{"formula": "zinc-blende AlAs", "sg": "F-43m", "case": "+1% biaxial strain in the (111) plane", "xc": "rMGGAC", "calculated band gap [eV]": 2.19, "measured": "unstrained AlAs (F-43m): band gap = 2.17 eV (300 K)"}
{"formula": "InCdPS", "sg": "#160", "case": "[0001] axis strained uniaxially by -1.2%", "xc": "PBEsol0", "calculated direct band gap [eV]": 2.133}
{"formula": "GaAl3As2PSb", "sg": "Cm", "xc": "DFT (PBEsol)", "hole eff. mass (directional harmonic avg.) [m_e]": 0.206, "Voigt–Reuss–Hill shear modulus [GPa]": 38.15, "isotropic Young's modulus in the Voigt–Reuss–Hill (VRH) scheme [GPa]": 96.60, "highest phonon frequency at q = 0 for the cell used in the calculation [cm-1]": 385.7, "mixing energy relative to GaAl3P3Sb and GaAl3As3Sb in the R3m structure [meV/atom]": 2.528, "Hill-averaged Poisson ratio": 0.266}
{"formula": "Sn2Mg2P3As", "sg": "#5", "case": "under biaxial strain of +2.25% in the (001) plane, other dimensions fixed", "xc": "HSE06 hybrid DFT", "calculated direct band gap [eV]": 1.625, "strain energy per atom [meV/atom]": 10.88, "mean biaxial stress (tension positive) [GPa]": 2.896}